First-principles data

[r2SCAN+rVV10 on rescaled r2SCAN geometries] TiSi2 in Fddd, Cl trapped at a vacancy of Ti, Cl next to 4 Ti and 6 Si, one Si atom moved from its own site to a site of Ti, including the vacancy's formation, Cl taken from Cl2 gas, removed Ti referred to the pure element (remark: not checked against measurements): dissolution energy neglecting zero-point vibrations = 4.81 eV, zero-point-corrected dissolution energy (zero-point term from r²SCAN) = 4.84 eV
[RPBE on r2SCAN geometries] HfN (hafnium(III) nitride) in Fm3̄m, Ag_Hf center, element-rich limits at μi = μi(pure element) or where a vacancy formation energy reaches zero, other compounds neglected (remark: not checked against measurements): E_sol(Ag), Hf-rich, μ_Ag = E_bulk(Ag) = 3.78 eV, E_sol(Ag), N-rich, μ_Ag = E_bulk(Ag) = 3.01 eV